[rev-vdW-DF2] the reaction SiCl2I* → SiClI* + Cl* on Ni/Si-terminated NiSi(010) (axes b < a < c): stretched Si-Cl bond length in the TS geometry (bond breaking) = 2.67 Å, TS imaginary mode frequency with a frozen slab (absolute value) = 27 cm-1, net QTAIM charge on the adsorbate in the transition state = -0.46 e, ZPE difference between transition state and initial state = -0.03 eV
[DFT (PBEsol)] monoclinic (P21/c) Hf0.5Zr0.5O2 with Ba on 3.12% of the cation sites and W on 3.12% of the cation sites, stress-free, one quasi-random Hf15Zr15BaWO64 cell (remark: not checked against measurements): mean high-frequency relative permittivity = 5.24
[LAK on r2SCAN geometries] amorphous indium zinc oxide with an atomic In:Zn ratio of 1:2, O atom (bonded to 2 In and 2 Zn; 3.10 Å from the defect) at an O vacancy (charge 0; the missing O was bonded to 2 In and 2 Zn; nearest metals In at 1.7 Å, Zn at 2.1 Å, Zn at 2.4 Å, In at 2.6 Å and Zn at 3.2 Å) (remark: such values missed their lab check; a learned potential made the glass; it may ionize in a larger cell): ¹⁷O C_Q = 1.77 MHz
[PBEsol with a finer k-mesh on r2SCAN+rVV10 geometries] short-circuited Re(0001)/Hf₀.₅Zr₀.₅O₂(001)/Re(0001) capacitor with a polar Pca2_1 film, 8 cation layers, ordered alloy, hcp Re strained to match the film, abrupt interfaces, single domain, polarization referenced to cubic fluorite (remark: the same calculation in HSE06 missed its lab check; the electrode is strained by up to 5.5%): E_C − E_F at the interface that the polarisation points towards = 2.17 eV, hole barrier height for polarization directed toward the interface = 1.90 eV
[HSE06 on r2SCAN geometries] amorphous Ga-Zn oxide (Ga:Zn = 1:1), O atom (bonded to 2 Ga; 1.59 Å from the defect) at interstitial H (charge -1; as a hydroxyl; nearest metals Zn at 2.5 Å, Ga at 2.5 Å, Zn at 2.5 Å, Ga at 2.6 Å and Ga at 3.0 Å) (remark: such values missed their lab check; a learned potential made the glass; metals trap two of the electrons; includes a lasting rearrangement of the glass): ¹⁷O C_Q = -5.56 MHz
[r2SCAN+rVV10] vacuum-separated ZrO₂ (100) slab containing 6 cation planes and constructed from the non-centrosymmetric orthorhombic structure (space group Pca2_1), P ∥ c, bare 1×2 surface cell (51 Å²), 1 Ce_Zr in the middle of the film (remark: not checked against measurements; the doped film is only metastable): mean Ce ECoN = 6.7, mean Ce–ligand bond length = 2.265 Å, average Bader charge of Ce = 2.40 e, avg. bond-vector change (far from dopants) = 0.02 Å
[DFT (PBEsol)] OH-terminated monoclinic ZrO₂(001) (7.5 bridging OH nm⁻²), band of the O-H stretch of hydrogen-bonded OH bonded to two Zr (the lower in wavenumber of 2 such; one mode per cell) at the reacting site after the step O-H* + SiMe3(NMe2) → O-SiMe3* + HNMe2, 1.1 nm² surface cell (remark: such values missed their lab check in r2SCAN+rVV10; the product may have lower forms): wave number (harmonic) = 3060 cm-1
[HSE06 on r2SCAN geometries] Ge in Fd-3m, interstitial Ge at the perfect screw dislocation, Burgers vector 1/2⟨110⟩, line along ⟨110⟩, core structure: glide set, reconstructed with a double period, one defect per 16.1 Å of line (remark: the same calculation in r2SCAN missed its lab check in Si; an electronic state is unsure; the clean core has a lower form): E_b to the dislocation (E_b > 0 attractive), E_F − E_VBM = 0.17 eV = 2.16 eV, E_b to the dislocation (E_b > 0 attractive), E_F − E_VBM = 0.42 eV = 2.49 eV
[r2SCAN+rVV10] manganese cluster (n = 6) on a bare RuAl(110) substrate, lowest-energy isomer identified, without surface reaction (remark: this method missed its lab check; the program warned about an electronic state; the slab's magnetism may be an artefact): binding energy per atom relative to isolated adatoms (positive = bound) = 0.16 eV, binding energy of one atom to the rest of the adsorbed cluster, relative to an isolated adatom (positive if bound) = 0.29 eV, per-atom atomisation energy of the adsorbed cluster into gas-phase atoms, leaving the clean slab = 3.65 eV, energy cost of dividing into two surface-bound clusters with 3 and 3 atoms = 0.12 eV
[DFT (PBEsol)] orthorhombic antipolar polymorph of Hf₀.₅Zr₀.₅O₂ with Pbca symmetry, coherent with the (011) plane of the polar phase at +1% biaxial strain, in its own most stable orientation, one SQS supercell (Hf₁₆Zr₁₆O₆₄) (remark: not checked against measurements): shortest axis of the pseudocubic unit cell = 5.008 Å, b_pc (a_pc ≤ b_pc ≤ c_pc) = 5.068 Å, longest edge of the pseudocubic cell = 5.295 Å
[BEEF-vdW on rev-vdW-DF2 geometries] bare Nb(110), ordered monolayer of the phosphonic acid C18H39O3P (R-PO(OH)2 → RPO3H* + ½ H2, R = octadecyl), 4.34 molecules per nm², 1 per cell (remark: this kind of calculation missed its lab check; such changes were mostly too negative): work function difference (coated minus uncoated) = -2.21 eV
[LAK on r2SCAN geometries] amorphous indium zinc oxide with an atomic In:Zn ratio of 5:1, In atom (bonded to 5 O; 3.87 Å from the defect) at an O vacancy holding one H (charge +1; as H on metal; the missing O was bonded to 3 In; nearest metals In at 1.9 Å, In at 2.0 Å, In at 2.1 Å, In at 3.6 Å and In at 3.7 Å) (remark: such values missed their lab check, which had only other elements; a learned potential made the glass; the sign means little, as η is near 1): C_Q (e²qQ/h) of ¹¹⁵In = 123 MHz
[DFT (r2SCAN)] hexagonal lanthanum sesquioxide, Co at the La position, spin magnetic moments of 5 and 6 μB in charge states +3 and +2, respectively (remark: the same atoms are lower as another defect; may be a broken-symmetry spin state; the spin is unsure; one charge would lose its carrier to a band; from an extrapolated curve; such values missed their lab check): energy released on relaxing charge state +3 from the equilibrium geometry of charge state +2 to its own = 0.60 eV, S_HR in charge state +3, from the geometry of charge state +2 = 27
[binary-encounter-Bethe (BEB) theory on G0W0 levels//ωB97X-D3(BJ)] gaseous NiCp, name: (cyclopentadienyl)nickel (remark: not checked against measurements): total electron-impact ionization cross section at 8 eV = 0.160 Å², total electron-impact ionization cross section at 10 eV = 0.840 Å², total electron-impact ionization cross section at 12 eV = 1.67 Å², total electron-impact ionization cross section at 15 eV = 3.40 Å², total electron-impact ionization cross section at 20 eV = 6.53 Å², total electron-impact ionization cross section at 30 eV = 11.2 Å²
[DFT (r2SCAN)] amorphous In-Ga-Zn-O (In:Ga:Zn = 2:1:3), O atom (bonded to 2 In and 1 Ga; to 3 In and 1 Ga without the defect; 3.93 Å from the defect) at interstitial H (charge -1; as a hydroxyl; nearest metals Zn at 2.5 Å, In at 2.7 Å, Zn at 2.7 Å, Zn at 2.8 Å and In at 3.1 Å) (remark: such values missed their lab check; a learned potential made the glass; metals trap two of the electrons, and in HSE06 such forms are almost never as stable as charge +1; includes a lasting rearrangement of the glass): ¹⁷O C_Q = 4.52 MHz, EFG asymmetry parameter η = 0.04
[DFT (r2SCAN)] an extra Ti atom in amorphous HfSiO4, charge +3, mean over cells (remark: not checked against measurements; a learned potential made the glass): barrier to diffuse 10 Å from its lowest-energy site = 2.36 eV
[DFT (r2SCAN)] S3 Se1 Zn4 in P4̄3m, #215, Ru interstitial, atomically ordered alloy: nearest-neighbour distance d_NN of Ru (neighbour: S), charge +2 = 2.60 Å, nearest-neighbour distance d_NN of Ru (neighbour: Zn), charge +1 = 2.59 Å, nearest-neighbour distance d_NN of Ru (neighbour: Zn), charge 0 = 2.53 Å, nearest-neighbour distance d_NN of Ru (neighbour: S), charge -1 = 2.30 Å
[HSE06 on r2SCAN geometries] amorphous In-Ga-Zn-O (In:Ga:Zn = 1:3:6), O atom (bonded to 1 In, 1 Ga and 2 Zn at 1.90 to 2.24 Å), defect-free, melt-quenched sample 8 (remark: such values missed their lab check; a learned potential made the glass; the sign means little, as η is near 1): ¹⁷O C_Q = 4.67 MHz
[ωB97M-V/SMD//B3LYP-D4] TaO(OH)₂-OTaO(OH)₂ + HF₂⁻ + NH₄⁺ reaction (aqueous, Ta-O cleavage, Ta₂O₅ cluster model), +3 explicit H2O, 1 M etchant in already associated form, alternative to the lowest route found, entering ligand binds the metal first (remark: this method missed its lab check; the vibrations don't confirm a saddle; the metal has fewer neighbors than in many solids, so may react far more easily than its film; the metal may hold too few waters; ωB97M-V's barriers on metals are below measured ones; forms with a further bridge, which can be much lower, were left out): Gibbs free energy barrier at 25 °C (largest rise from the reactants or any preceding minimum) = 71.2 kJ mol⁻¹
[PBEsol on r2SCAN geometries] lanthanum interstitial in amorphous MgSiO₃, charge state +3, averaged over cells (remark: not checked against measurements; a learned potential made the glass; a lower path may be missing): barrier to diffuse 10 Å from its lowest-energy site = 3.53 eV
[transition-state theory with Eckart tunneling on ωB97M-V//ωB97X-D3(BJ)] formation of Ir(CH₂CHCH₂)(NH₂)₂(CO)₃ from Ir(CH₂CHCH₂)(CO)₃ and N₂H₄ by gas-phase oxidative addition (remark: this method missed its lab check on rates; may be far slower at low pressure): log10 rate constant (cm3 molecule-1 s-1, 100 °C, high-P limit) = -47.2, log10 rate constant (cm3 molecule-1 s-1, 200 °C, high-P limit) = -39.9, log10 rate constant (cm3 molecule-1 s-1, 300 °C, high-P limit) = -35.1, log10 rate constant (cm3 molecule-1 s-1, 400 °C, high-P limit) = -31.7
[ωB97X-D3(BJ)] gas-phase protolysis Pt(MeCp)(CH3)3 + (CH3)2NNH2 → Pt(CH3N(CH3)NH)(MeCp)(CH3)2 + CH4: length of the newly formed Pt–N bond in the first product = 2.02 Å, Pt–N Mayer bond order in the first product (new bond) = 0.76, q_Pt (Hirshfeld, product 1) = 0.53 e, H-C bond length in the second product (bond formed by the reaction) = 1.10 Å, Mayer bond order of the second product's new hydrogen–carbon bond = 1.00
[HSE06 on r2SCAN geometries] amorphous In-Ga-Zn-O (In:Ga:Zn = 3:2:1), Ga atom (neighbours O at 1.84, 1.85 and 1.89 Å; H at 1.53 Å; nearest metal In at 3.00 Å; 1.53 Å from the defect) at interstitial H (charge -1; as H on metal; nearest metals Ga at 1.5 Å, In at 2.3 Å, Ga at 3.4 Å, Ga at 3.7 Å and Zn at 3.8 Å) (remark: such values missed their lab check; a learned potential made the glass; usually not the lowest form at this charge; includes a lasting rearrangement of the glass): ⁷¹Ga QCC (C_Q) = -30.7 MHz, EFG asymmetry parameter η = 0.13
[r2SCAN+rVV10//rev-vdW-DF2] Ir(100): cyclo[C(CH₂CO)CHCHCHCH]* → cyclo[C(CH₂C)CHCHCHCH]* + O* (remark: not checked against measurements): reaction energy at infinite separation of the adsorbed species = -0.06 eV